crystal & space group & case & method & result \\
\hline
BaCuScSeS2(130) slab & Cmcm & outermost layer Cu, subsurface Ba & r²SCAN & shift of the outer Cu atoms toward the vacuum, relative to the slab midplane -0.45 Å \\
ZnIn2SnP4 & I-42m & Fe on the Sn site, under the most favorable growth conditions for the defect & r2SCAN with HSE06 band edges & formation energy at the VBM for charge state +2 2.43 eV; formation energy at the VBM for charge state +1 2.10 eV; formation energy at the VBM for charge state 0 2.08 eV; formation energy at the VBM for charge state -1 2.36 eV; formation energy at the VBM for charge state -2 3.76 eV; formation energy at the VBM for charge state -3 6.10 eV \\
sapphire (Al2O3) & - & La on the Al site paired with La on the Al site & HSE06 & (2+/+) level relative to the valence band maximum 0.53 eV; (2+/+) level's depth below the conduction band minimum 7.58 eV; (+/0) level relative to the valence band maximum 1.07 eV; donor ionization energy (+/0) 7.04 eV; acceptor ionization energy (0/-) 8.04 eV; (0/-) level's depth below the conduction band minimum 0.07 eV \\
Mg2V4O9 & C2/c & - & r²SCAN & magnetization 0.47 T; spin polarisation at the Fermi level 100 % \\